amorphous SiO₂ with an areal OH density of 4.1 groups/nm², reaction O-H* + O-AlBr2* → (O)2AlBr* + HBr (later ligand exchange; following O-H* + AlBr3 → O-AlBr2* + HBr; the grafted Al is bonded to one O and one OH of the surface), 1.45 nm² cell by transition-state theory on HSE06-D3(BJ)//r2SCAN+rVV10 (remark: r2SCAN+rVV10 missed its lab check on barriers; one patch of a glass that a learned potential made; the products lie above the transition state) → decadic logarithm of the kinetic constant for passing over the barrier, k in s⁻¹, at 100 °C -4.4, decadic logarithm of the kinetic constant for passing over the barrier, k in s⁻¹, at 200 °C -0.6, decadic logarithm of the kinetic constant for passing over the barrier, k in s⁻¹, at 300 °C 1.9, decadic logarithm of the kinetic constant for passing over the barrier, k in s⁻¹, at 400 °C 3.6